We ran DFT-r2SCAN on a neutral boron self-interstitial in Ti<sub>2</sub>B<sub>3</sub> (Cmcm) (simulation box of 50 atoms) and found that its largest shift of a host atom is 0.317 Å. When V<sub>2</sub>NbGa<sub>2</sub> (P4/mbm) is calculated with rSCAN (remark: doubtful: it includes the strain energy of another functional's geometry), the formation energy is -0.2 eV per atom. When NaSrBO<sub>3</sub> (P2<sub>1</sub>/c) is calculated with DFT-r2SCAN, the lattice constant a is 5.320 Å, the lattice constant b is 9.240 Å and the lattice constant c is 6.034 Å. We ran WC on MgAlInTe<sub>4</sub> (Ama2) (remark: doubtful: it includes the strain energy of another functional's geometry) and found that its energy of mixing from MgAl2Te4 and MgIn2Te4 in the Ama2 structure is 2.505 meV/atom. We ran DFT-PBEsol on a neutral Na vacancy in RbNaMg2P2 (P4mm) (24-atom cell) (remark: doubtful: the moment doesn't fit the electron count, so bands are partly filled on this k-mesh) and found that its net spin moment of the cell is 0.604 μB and its largest spin moment on one atom is 0.061 μB. We ran DFT-HSE06 on a (101)-oriented surface of SrMnSb<sub>2</sub> (P4/nmm) (4.1 Å thick) (remark: not the ground state) and found that its density of states within about 0.2 eV of the Fermi level is 0.337 states/eV per atom, its spin polarisation near the Fermi level is -67.40 % and its largest spin moment on one atom is 4.414 μB. We ran DFT-HSE06 on a (010) film of Ti2Nb2In (about 11 Å thick (on the ordered crystal's own axes), with Ga for the outermost In) (remark: doubtful: the cells may be in different spin or electronic states, so their differences needn't come from the stated change) and found that its density of states within about 0.2 eV of the Fermi level is 0.503 states/eV per atom. We ran DFT-HSE06 on Sb substituting for Pd (site 2 of 2) in Pd2Al (Pnma) (1 in 16) and found that its density of states within about 0.4 eV of the Fermi level is 0.193 states/eV per atom. We ran DFT-r2SCAN on LiMoOsAl (F-43m) and found that its density of states within about 0.4 eV of the Fermi level is 0.180 states/eV per atom. When fluorine incorporated on the nitrogen sublattice (site 1 of 3) in Hf<sub>6</sub>VCN<sub>6</sub> (I4/mmm) (16.7% F doping) is calculated with rVV10+U, the density of states within about 0.4 eV of the Fermi level is 0.349 states/eV per atom. When TiZn<sub>6</sub> (R-3m) is calculated with DFT (LDA), the density of states within about 0.2 eV of the Fermi level is 0.462 states/eV per atom. We ran DFT-r2SCAN on the (10-10) surface of CdZn2S3 (P31m) (11.7 Å film) and found that its electron affinity is 3.7 eV. We ran EAM (force field) on Pd<sub>2</sub>Ni<sub>3</sub> (Pm) and found that its shear modulus (Hill average) is 43.87 GPa, its Young's modulus (Hill average) is 120.2 GPa, its highest zone-centre vibration of the computed cell is 272.1 cm⁻¹, its Poisson's ratio (Hill average) is 0.370, its longitudinal speed of sound in a polycrystal is 4.574 km/s and its transverse speed of sound in a polycrystal is 2.079 km/s. When YHBrI (P-3m1) is calculated with MS0 (remark: doubtful: differences from other cells or methods may come from unequal k-meshes, smearings or other settings), the hole mass (harmonic mean over directions) is 1.051 m_e. We ran Stillinger-Weber (force field) on HgZn<sub>3</sub>Se<sub>4</sub> (P3m1) (remark: without LO-TO splitting) and found that its highest zone-center phonon frequency is 329 cm⁻¹. We ran r2SCAN+SOC on a (110)-oriented surface of Ta<sub>2</sub>NbRu (Fm-3m) (9.0 Å thick) and found that its work function is 4.5 eV.